HSEsol gives orthorhombic osmium diboride an enthalpy of formation of -0.28 eV/atom.